Task: estimate the PBEsol result for a nickel-on-lithium substitution (NiLi) in Li₂CuO₂ (space group No. 12) (1/12 substitution) (remark: doubtful: the moment doesn't fit the electron count, so bands are partly filled on this k-mesh).
Answer: density of states within about 0.4 eV of the Fermi level 0.267 states/eV per atom, spin polarisation near the Fermi level -27.11 %, net spin moment of the cell 4.115 μB and largest spin moment on one atom 1.044 μB